Computed values

1. monoclinic BaFe<sub>2</sub>(PO<sub>4</sub>)<sub>2</sub> in #5: r2SCAN meta-GGA net moment 0.00 μB/atom
2. tetragonal CePO<sub>4</sub> in #121: r²SCAN+U (remark: the magnetic order is undecided) net moment 0.17 μB/atom
3. hexagonal LaGaAl in #187: DFT (PBEsol) net moment 0.00 μB/atom
4. hexagonal TaBeB in #187: DFT (PBE) net moment 0.00 μB/atom